Calculated properties

We ran r2SCAN+D4 on AtOTl3 [No. 194] and found that its me* is 0.23 mₑ.
When AuBr2Li [No. 166] is calculated with vdW-DF2, the me* is 0.41 mₑ.
When GaBAl3N5 [Cm] is calculated with DFT (r2SCAN), the me* is 0.39 mₑ.
When CsKTe3 [Cmc21] is calculated with MS2, the me* is 0.45 mₑ.
We ran DFT (PBEsol) on ordered AgAl0.5Ga0.5S2 [No. 12] (remark: doubtful) and found that its me* is 0.36 mₑ.
We ran rMS-RPBEl on BiInPt2Ti2 [No. 122] (remark: doubtful) and found that its me* is 0.92 mₑ.
When ZrS2Br2 [P-1] is calculated with r2SCAN+D3(BJ)-ATM (remark: doubtful), the me* is 2.67 mₑ.
We ran r2SCAN+rVV10+SOC on CdPb5S6 [No. 164] (remark: doubtful) and found that its me* is 0.28 mₑ.
We ran HSE06+D3(BJ) on a sheet of Ga5InS2Te4 [No. 8] (N = 3 layers) and found that its me* is 0.31 mₑ.
When ordered Mg0.25Cd0.75Te0.25Se0.75 [No. 160] is calculated with SCAN, the me* is 0.13 mₑ.
When AlPS4 (aluminum thiophosphate) [No. 12] is calculated with rVV10, the me* is 0.62 mₑ.
We ran SCAN on ordered CdS0.75Te0.125Se0.125 [No. 6] and found that its me* is 0.12 mₑ.
We ran r2SCAN+D3(BJ) on HgS (mercuric sulfide) [No. 62] and found that its me* is 0.35 mₑ. In experiments on HgS (sphalerite, F-43m), the electron mass is 0.045 m_e.
When GeO7Sc2Si [No. 74] is calculated with WC (remark: doubtful), the me* is 2.81 mₑ.
When AsCr2PS8 [No. 8] is calculated with r2SCAN+rVV10 (remark: doubtful), the me* is 0.59 mₑ.
When Ca2MgS3 [No. 71] is calculated with WC (remark: doubtful), the me* is 0.40 mₑ.
We ran DFT (PBEsol) on CaGeSr [No. 129] and found that its me* is 0.33 mₑ.
When KGeH3 (potassium germyl) [No. 11] is calculated with DFT (r2SCAN), the me* is 0.61 mₑ.
When BrN3Pb [No. 62] is calculated with DFT (PBEsol), the me* is 0.61 mₑ.
We ran r2SCAN+SOC on MgGa2GeN4 [I-42m] and found that its me* is 0.21 mₑ.
When Cs2PdTe2 [No. 55] is calculated with vdW-DF3-opt1, the me* is 0.59 mₑ.
We ran revTPSS on TiO2 [P6222] and found that its me* is 1.17 mₑ. Experimentally, TiO2 (anatase, I41/amd) has an electron mass of 1 m_e (approximate).
When InN3Sc2 [No. 139] is calculated with mTASK (remark: doubtful), the me* is 0.37 mₑ.
We ran MVS on rhombohedral potassium niobium oxide and found that its me* is 0.89 mₑ.